Relaxed structures from a DFT study of La on Al's site next to a vacancy of O in Al2O3 (R-3c)

They can include metastable forms and reference structures, such as a clean host or a free molecule. Learned potentials proposed many of the starting structures, and made any amorphous part.

A periodic cell (Al75LaO113, charge -1, net moment 1 μB), relaxed in HSE06:
189
Lattice="4.7596 10.9917 -4.3321 7.1393 -9.6178 -4.3321 -11.8989 -1.374 -4.3321" pbc="T T T"
Al 0.001 -0.006 -11.048
Al -0.019 -2.755 -10.588
Al -2.379 1.399 -10.567
Al 2.399 1.358 -10.583
O 1.644 -2.851 -9.762
O 1.459 -0.002 -9.754
O 1.647 2.847 -9.77
O -3.098 -5.391 -9.747
O -0.921 -4.13 -9.736
O -3.111 -2.863 -9.739
O -0.717 -1.269 -9.738
O 4.042 -1.263 -9.739
O -3.297 0.007 -9.747
O 6.216 0.017 -9.741
O -0.722 1.26 -9.743
O 4.041 1.271 -9.733
O -3.126 2.867 -9.703
O -0.925 4.144 -9.715
O -3.122 5.381 -9.732
Al -4.753 -5.462 -8.903
Al 0 -5.494 -8.903
Al -2.377 -1.375 -8.903
Al 2.386 -1.373 -8.906
Al 7.098 -1.385 -8.906
Al -4.767 2.751 -8.896
Al -0.001 2.754 -8.907
Al 4.764 2.755 -8.906
Al -2.337 6.843 -8.904
Al -4.9 -8.203 -8.476
Al -2.369 -4.121 -8.421
Al 2.369 -4.114 -8.423
Al 9.481 -0.05 -8.418
Al -4.75 0.004 -8.423
Al 0.002 0 -8.414
Al 4.758 0.014 -8.42
Al -2.386 4.11 -8.404
Al 2.383 4.117 -8.432
Al -4.678 8.246 -8.427
O -3.847 -9.655 -7.649
O -1.625 -8.351 -7.576
O -4.05 -6.763 -7.593
O 0.734 -6.747 -7.577
O -6.223 -5.471 -7.561
O -1.461 -5.503 -7.582
O 3.282 -5.474 -7.584
O -4.02 -4.234 -7.585
O 0.718 -4.23 -7.591
O 5.477 -4.211 -7.598
O -6.385 -2.632 -7.596
O -1.647 -2.636 -7.585
O 3.107 -2.628 -7.592
O 7.855 -2.639 -7.57
O -3.829 -1.375 -7.589
O 0.927 -1.374 -7.593
O 5.675 -1.365 -7.583
O -6.39 -0.107 -7.583
O -1.65 -0.113 -7.589
O 3.112 -0.107 -7.596
O 7.853 -0.114 -7.574
O 10.259 1.434 -7.56
O -4.031 1.491 -7.584
O 0.732 1.488 -7.596
O 5.499 1.494 -7.579
O -6.213 2.747 -7.579
O -1.455 2.744 -7.581
O 3.31 2.744 -7.598
O 8.063 2.766 -7.576
O -4.038 4.018 -7.568
O 0.731 4.006 -7.596
O 5.484 4.015 -7.579
O -6.413 5.6 -7.582
O -1.653 5.601 -7.577
O 3.105 5.593 -7.586
O -3.825 6.865 -7.572
O 0.917 6.851 -7.599
O -1.631 8.125 -7.566
O -6.411 8.151 -7.635
O 10.429 -1.409 -7.533
O -3.98 9.736 -7.524
O -6.461 -8.282 -7.446
Al -2.396 -6.876 -6.751
Al 2.38 1.374 -6.752
Al 2.38 -6.851 -6.733
Al -7.17 -6.818 -6.692
Al 9.508 -2.771 -6.727
Al -4.745 -2.747 -6.741
Al 0.003 -2.742 -6.737
Al 4.755 -2.738 -6.739
Al -7.124 1.368 -6.738
Al -2.378 1.372 -6.739
Al 7.148 1.384 -6.737
Al -4.763 5.501 -6.735
Al 0.002 5.485 -6.746
Al 4.75 5.496 -6.738
Al -2.342 9.622 -6.721
Al 2.407 -9.601 -6.252
Al -4.758 -5.505 -6.261
Al -0.011 -5.492 -6.257
Al 4.756 -5.474 -6.265
Al -7.127 -1.393 -6.254
Al -2.367 -1.368 -6.252
Al 2.376 -1.369 -6.259
Al 7.142 -1.366 -6.257
Al -9.515 2.726 -6.26
Al 0.005 2.735 -6.256
Al 4.766 2.746 -6.263
Al -4.754 2.757 -6.257
Al -2.384 6.871 -6.258
Al 2.364 6.872 -6.257
Al 7.122 6.885 -6.259
O 1.465 -2.768 -5.451
O 1.668 0.119 -5.453
O 1.684 2.665 -5.471
O 4.059 -9.723 -5.416
O 1.654 -8.123 -5.411
O -0.925 -6.874 -5.421
O 3.789 -6.804 -5.406
O -3.104 -5.619 -5.427
O 1.626 -5.594 -5.408
O 6.401 -5.498 -5.439
O -5.456 -4.019 -5.412
O -0.733 -4.014 -5.423
O 4.027 -3.993 -5.419
O -7.953 -2.823 -5.431
O -3.294 -2.748 -5.422
O 6.216 -2.722 -5.412
O -9.848 -1.486 -5.379
O -5.474 -1.489 -5.418
O -0.718 -1.49 -5.431
O 4.034 -1.479 -5.424
O -7.79 0.134 -5.405
O -3.131 0.119 -5.449
O 6.419 0.122 -5.419
O -10.426 1.333 -5.427
O -5.658 1.392 -5.408
O -0.931 1.37 -5.432
O 3.856 1.375 -5.428
O -7.86 2.637 -5.412
O -3.115 2.645 -5.429
O 6.415 2.642 -5.418
O -5.495 4.241 -5.417
O -0.728 4.233 -5.426
O 4.038 4.218 -5.417
O -3.313 5.502 -5.42
O 1.452 5.495 -5.424
O 6.214 5.499 -5.409
O -0.749 6.744 -5.413
O 4.02 6.706 -5.41
O 1.538 8.306 -5.437
O 6.408 8.371 -5.419
O 3.644 9.316 -5.396
Al -2.377 -4.129 -4.577
Al 2.377 -4.112 -4.577
Al -4.752 -0.001 -4.576
Al 4.774 0.002 -4.574
Al -2.392 4.132 -4.587
Al 2.382 4.124 -4.587
Al 4.756 8.18 -4.563
Al 4.76 -8.12 -4.531
Al -9.41 0.048 -4.537
Al 0.022 -0.001 -4.502
Al 2.364 -6.846 -4.086
Al -4.754 -2.753 -4.096
Al 0.006 -2.738 -4.099
Al 4.763 -2.74 -4.093
Al -7.095 1.389 -4.091
Al -2.384 1.373 -4.11
Al 2.411 1.38 -4.131
Al -0.009 5.511 -4.104
Al 4.754 5.475 -4.093
O 0.775 1.36 -3.415
O -1.667 -2.89 -3.272
O 3.116 -2.863 -3.256
O -4.045 -1.264 -3.258
O 0.799 -1.302 -3.335
O -1.54 -0.041 -3.344
O 3.344 0.002 -3.273
O -1.695 2.909 -3.3
O 3.128 2.863 -3.258
O 0.934 4.153 -3.271
O 3.09 -5.367 -3.235
O 0.912 -4.121 -3.247
O -6.198 0.011 -3.241
O -4.03 1.277 -3.246
O 3.111 5.374 -3.247
Al -0.022 2.804 -2.514
Al -2.402 -1.408 -2.438
Al 2.39 -1.365 -2.442
La -0.091 0.283 -1.391
